Relaxed structures from a DFT study of C on O's site next to C on O's site in Al2O3 (R-3c)

They can include metastable forms, forms that only their symmetry keeps from distorting, and reference structures, such as a clean host or a free molecule. Many lattices were held, and may come from another functional. Learned potentials proposed many of the starting structures, and made any amorphous part.

A supercell with the defect (32 Al, 2 C and 46 O atoms, charge +1, net moment 1 μB), relaxed in r2SCAN:
80
Lattice="4.7596 8.2438 0 9.5191 0 0 4.7596 -2.7479 -8.6642" pbc="T T T"
Al 9.588 0.028 -8.458
Al 14.244 0.13 -8.481
Al 11.867 4.131 -8.416
Al 16.665 4.139 -8.443
O 7.956 -0.092 -7.713
O 14.998 1.625 -7.681
O 10.455 -1.37 -7.586
O 12.62 -0.095 -7.58
O 10.257 1.509 -7.587
O 8.069 2.759 -7.609
O 12.801 2.777 -7.578
O 10.231 4.038 -7.561
O 15.014 4.051 -7.605
O 12.607 5.624 -7.576
O 17.387 5.613 -7.571
C 5.577 -0.947 -7.005
Al 7.153 1.348 -6.874
Al 11.896 1.388 -6.736
Al 14.345 5.481 -6.749
Al 9.443 5.429 -6.633
Al 9.5 2.708 -6.262
Al 14.275 2.738 -6.276
Al 11.871 -1.376 -6.245
Al 7.268 -1.709 -6.129
C 6.018 -0.164 -6.027
O 8.838 -1.513 -5.391
O 11.144 0.102 -5.409
O 8.527 1.311 -5.442
O 13.333 1.359 -5.423
O 6.402 2.59 -5.422
O 11.141 2.597 -5.397
O 8.768 4.167 -5.389
O 13.536 4.226 -5.424
O 15.72 5.471 -5.414
O 3.89 -1.598 -5.29
O 10.96 5.362 -5.33
Al 9.505 -0.001 -4.558
Al 7.119 4.108 -4.576
Al 4.642 -0.066 -4.536
Al 11.906 4.037 -4.527
Al 7.155 1.443 -4.078
Al 11.868 1.354 -4.095
Al 14.288 5.477 -4.07
Al 9.499 5.445 -4.025
O 8.012 -0.005 -3.314
O 5.498 1.226 -3.315
O 5.685 4.101 -3.261
O 12.632 5.375 -3.251
O 3.273 0.004 -3.23
O 10.22 1.252 -3.243
O 12.623 2.833 -3.249
O 7.873 2.867 -3.239
O 10.444 4.095 -3.21
O 7.845 5.362 -3.211
O 10.231 6.966 -3.248
O 14.999 6.989 -3.225
Al 4.769 2.732 -2.437
Al 9.519 2.743 -2.404
Al 7.134 6.867 -2.396
Al 11.904 6.871 -2.418
Al 4.789 -0.01 -1.935
Al 9.535 0.016 -1.901
Al 7.132 4.14 -1.922
Al 11.91 4.143 -1.915
O 6.431 -0.095 -1.099
O 4.095 1.482 -1.14
O 8.808 1.505 -1.065
O 6.242 2.751 -1.094
O 10.983 2.757 -1.079
O 4.062 4.026 -1.126
O 8.783 4.045 -1.1
O 6.401 5.64 -1.078
O 11.178 5.641 -1.108
O 8.582 6.905 -1.084
O 13.361 6.894 -1.094
O 1.643 -0.044 -1.014
Al 2.498 1.448 -0.306
Al 4.751 5.513 -0.252
Al 9.516 5.559 -0.262
Al 7.161 1.378 -0.231

A supercell with the defect (32 Al, 2 C and 46 O atoms, charge +1, net moment 1 μB), relaxed in HSE06:
80
Lattice="4.7596 8.2438 0 9.5191 0 0 4.7596 -2.7479 -8.6642" pbc="T T T"
Al 9.588 0.029 -8.456
Al 14.243 0.131 -8.483
Al 11.866 4.132 -8.414
Al 16.665 4.139 -8.443
O 7.956 -0.094 -7.716
O 14.997 1.625 -7.681
O 10.455 -1.371 -7.586
O 12.619 -0.095 -7.58
O 10.256 1.51 -7.586
O 8.069 2.758 -7.61
O 12.8 2.778 -7.577
O 10.23 4.039 -7.56
O 15.015 4.049 -7.604
O 12.608 5.624 -7.577
O 17.386 5.613 -7.571
C 5.577 -0.947 -7.001
Al 7.154 1.346 -6.878
Al 14.348 5.479 -6.75
Al 11.896 1.387 -6.737
Al 9.44 5.428 -6.633
Al 9.5 2.708 -6.261
Al 14.275 2.737 -6.274
Al 11.872 -1.375 -6.244
Al 7.272 -1.715 -6.128
C 6.013 -0.165 -6.032
O 8.84 -1.513 -5.391
O 11.144 0.102 -5.408
O 8.525 1.31 -5.442
O 13.332 1.359 -5.423
O 6.402 2.589 -5.422
O 11.14 2.596 -5.397
O 8.767 4.167 -5.389
O 13.536 4.227 -5.424
O 15.72 5.471 -5.414
O 3.889 -1.6 -5.287
O 10.961 5.362 -5.329
Al 9.505 -0.001 -4.558
Al 7.119 4.108 -4.577
Al 4.64 -0.067 -4.536
Al 11.906 4.036 -4.528
Al 7.155 1.443 -4.076
Al 11.867 1.354 -4.095
Al 14.288 5.477 -4.068
Al 9.498 5.446 -4.022
O 8.011 -0.005 -3.315
O 5.498 1.226 -3.315
O 12.623 2.834 -3.25
O 5.685 4.101 -3.262
O 12.632 5.376 -3.252
O 3.273 0.004 -3.23
O 10.22 1.252 -3.243
O 7.873 2.867 -3.239
O 10.444 4.096 -3.21
O 7.844 5.362 -3.21
O 10.231 6.966 -3.248
O 14.999 6.989 -3.224
Al 4.768 2.732 -2.439
Al 9.519 2.744 -2.406
Al 7.134 6.867 -2.397
Al 11.904 6.872 -2.419
Al 4.79 -0.011 -1.933
Al 9.536 0.016 -1.898
Al 7.132 4.14 -1.921
Al 11.91 4.144 -1.914
O 6.432 -0.095 -1.099
O 4.096 1.482 -1.141
O 8.809 1.505 -1.065
O 6.242 2.752 -1.093
O 10.982 2.758 -1.08
O 4.062 4.027 -1.127
O 8.783 4.045 -1.1
O 6.401 5.641 -1.077
O 11.178 5.641 -1.108
O 8.582 6.905 -1.083
O 13.361 6.895 -1.094
O 1.644 -0.043 -1.012
Al 2.5 1.451 -0.31
Al 4.751 5.513 -0.253
Al 9.516 5.56 -0.263
Al 7.161 1.378 -0.232

A supercell with the defect (32 Al, 2 C and 46 O atoms, charge +1, net moment 1 μB), relaxed in PBEsol:
80
Lattice="4.7596 8.2438 0 9.5191 0 0 4.7596 -2.7479 -8.6642" pbc="T T T"
Al 9.583 0.02 -8.452
Al 14.248 0.125 -8.488
Al 11.867 4.126 -8.414
Al 16.666 4.136 -8.441
O 7.954 -0.117 -7.676
O 15.001 1.621 -7.685
O 10.458 -1.373 -7.585
O 12.626 -0.1 -7.58
O 10.255 1.506 -7.585
O 8.071 2.755 -7.607
O 12.804 2.772 -7.58
O 10.231 4.033 -7.561
O 15.015 4.043 -7.605
O 12.613 5.617 -7.584
O 17.386 5.611 -7.571
C 5.572 -0.961 -7.018
Al 7.151 1.35 -6.867
Al 14.346 5.476 -6.751
Al 11.898 1.384 -6.738
Al 9.45 5.436 -6.64
Al 9.503 2.709 -6.259
Al 14.276 2.738 -6.277
Al 7.284 -1.672 -6.154
Al 11.875 -1.378 -6.243
C 5.984 -0.15 -6.042
O 8.849 -1.51 -5.391
O 11.151 0.105 -5.41
O 8.525 1.31 -5.44
O 13.337 1.361 -5.423
O 6.405 2.586 -5.425
O 11.145 2.6 -5.399
O 8.776 4.17 -5.387
O 13.54 4.229 -5.427
O 15.722 5.469 -5.414
O 3.888 -1.6 -5.281
O 10.971 5.386 -5.34
Al 9.512 0.001 -4.56
Al 7.123 4.108 -4.577
Al 4.643 -0.067 -4.532
Al 11.909 4.049 -4.537
Al 7.151 1.437 -4.076
Al 11.871 1.359 -4.092
Al 14.291 5.477 -4.068
Al 9.5 5.449 -4.027
O 8.013 -0.008 -3.315
O 5.495 1.225 -3.309
O 5.685 4.099 -3.26
O 12.635 5.374 -3.252
O 3.273 0.009 -3.224
O 10.22 1.252 -3.245
O 12.624 2.837 -3.249
O 7.872 2.867 -3.241
O 10.449 4.099 -3.217
O 7.844 5.361 -3.211
O 10.231 6.968 -3.246
O 14.999 6.991 -3.226
Al 4.768 2.73 -2.435
Al 9.519 2.746 -2.413
Al 7.133 6.867 -2.398
Al 11.902 6.869 -2.421
Al 4.786 -0.009 -1.927
Al 9.532 0.013 -1.901
Al 7.13 4.137 -1.92
Al 11.912 4.141 -1.916
O 6.432 -0.098 -1.098
O 4.088 1.484 -1.129
O 8.809 1.505 -1.068
O 6.24 2.747 -1.093
O 10.983 2.758 -1.083
O 4.059 4.018 -1.116
O 8.785 4.044 -1.106
O 6.4 5.636 -1.078
O 11.178 5.639 -1.109
O 8.578 6.903 -1.083
O 13.359 6.89 -1.094
O 1.639 -0.052 -1.014
Al 2.479 1.442 -0.296
Al 4.751 5.51 -0.252
Al 9.515 5.557 -0.269
Al 7.161 1.375 -0.233

A supercell with the defect (32 Al, 2 C and 46 O atoms, charge +1, net moment 1 μB), relaxed in RPBE:
80
Lattice="4.7596 8.2438 0 9.5191 0 0 4.7596 -2.7479 -8.6642" pbc="T T T"
Al 9.583 0.019 -8.452
Al 14.251 0.122 -8.486
Al 11.867 4.126 -8.414
Al 16.666 4.136 -8.441
O 7.956 -0.116 -7.671
O 15.004 1.618 -7.684
O 10.454 -1.374 -7.585
O 12.628 -0.097 -7.58
O 10.257 1.503 -7.585
O 8.066 2.755 -7.606
O 12.8 2.772 -7.58
O 10.232 4.039 -7.561
O 15.017 4.047 -7.605
O 12.615 5.613 -7.583
O 17.391 5.608 -7.573
C 5.574 -0.963 -7.022
Al 7.151 1.347 -6.865
Al 14.345 5.475 -6.75
Al 11.898 1.385 -6.738
Al 9.453 5.441 -6.641
Al 9.502 2.71 -6.259
Al 14.276 2.738 -6.277
Al 7.285 -1.667 -6.158
Al 11.874 -1.378 -6.244
C 5.983 -0.152 -6.039
O 8.846 -1.505 -5.391
O 11.148 0.102 -5.41
O 8.528 1.308 -5.442
O 13.341 1.362 -5.423
O 6.402 2.588 -5.425
O 11.142 2.604 -5.399
O 8.774 4.167 -5.388
O 13.539 4.225 -5.427
O 15.726 5.468 -5.414
O 3.885 -1.596 -5.281
O 10.976 5.389 -5.341
Al 9.511 0.002 -4.559
Al 7.123 4.107 -4.578
Al 4.646 -0.066 -4.535
Al 11.909 4.05 -4.537
Al 7.15 1.436 -4.079
Al 11.871 1.359 -4.092
Al 14.291 5.477 -4.069
Al 9.5 5.449 -4.028
O 8.007 -0.009 -3.318
O 5.497 1.228 -3.311
O 5.681 4.098 -3.26
O 12.638 5.378 -3.252
O 3.269 0.009 -3.224
O 10.222 1.256 -3.245
O 12.626 2.834 -3.249
O 7.874 2.862 -3.241
O 10.445 4.099 -3.217
O 7.846 5.363 -3.21
O 10.235 6.966 -3.25
O 15.001 6.987 -3.225
Al 4.767 2.729 -2.435
Al 9.518 2.745 -2.411
Al 7.133 6.867 -2.398
Al 11.903 6.869 -2.422
Al 4.786 -0.009 -1.928
Al 9.533 0.012 -1.901
Al 7.13 4.137 -1.92
Al 11.912 4.14 -1.916
O 6.43 -0.094 -1.099
O 4.085 1.48 -1.128
O 8.81 1.499 -1.065
O 6.243 2.746 -1.093
O 10.987 2.758 -1.08
O 4.056 4.022 -1.114
O 8.783 4.045 -1.104
O 6.398 5.632 -1.078
O 11.175 5.636 -1.111
O 8.582 6.903 -1.084
O 13.363 6.89 -1.095
O 1.635 -0.047 -1.011
Al 2.477 1.441 -0.292
Al 4.75 5.51 -0.251
Al 9.515 5.556 -0.269
Al 7.162 1.374 -0.233
